First-principles data

## baddeleyite-type HfO2, strontium-copper pair (Sr(Hf)–Cu(i)), charge +2, spin 1/2, about C1 symmetry, nucleus: O with 2 Hf at 2.04 to 2.08 Å, 1 O at 2.09 Å and 1 Sr at 2.37 Å, with the most spin
r2SCAN on HSE06 geometries results
nuclear quadrupole coupling constant of ¹⁷O: -8.70 MHz
integrated spin magnetization in the atom's Voronoi volume: 0.539 electrons

## bilayer of a-HfO2 on top of a-Al2O3, Hf atom (bonded to 6 O at 2.02 to 2.41 Å; 2.2 Å from the defect's centre; 3.6 Å into the amorphous HfO2 from the interface) at an O vacancy (charge 0; 5.1 Å into the amorphous HfO2 from the interface) in a stack
r2SCAN ΔSCF on HSE06 geometries results
remark: atoms' shifts narrowly missed their lab check; one small model of the interface; the frozen core made Hf's shifts 21% too large in test molecules
EB(Hf 4f, with defect) − EB(Hf 4f, same atom without defect): -0.45 eV

## SiO2/Si(001) (model 2), Si dangling bond (backed by three Si, a centre of the Pb family) with added H near the interface, in the silicon, 1.1 Å away from interface 1
HISS results
remark: one site in one model; a lower structure may be missing; the same calculation in HSE06 missed its lab check
ΔE_rxn for passivation (ref. molecular H2, EF at Si midgap, neg. = exothermic): -1.15 eV

## hafnon (HfSiO4), aluminum-hydrogen pair (Al(Si)–H(i)), lowest-energy configuration for each charge state
hybrid DFT (HSE06) results
remark: the pair may not be bound; not checked against measurements
(0/-2) charge transition level above the VBM at -1.5% hydrostatic volume change: 5.341 eV
(0/-2) charge transition level above the VBM at +1.5% hydrostatic volume change: 5.266 eV
(0/-2) charge transition level above the VBM at -2% biaxial strain in the (001) plane: 5.272 eV
(0/-2) charge transition level above the VBM at +2% biaxial strain in the (001) plane: 5.314 eV
(0/-2) charge transition level above the VBM at -1% strain under uniaxial stress along [100], most favorable defect orientation: 5.308 eV
(0/-2) charge transition level above the VBM at +1% strain under uniaxial stress along [100], most favorable defect orientation: 5.318 eV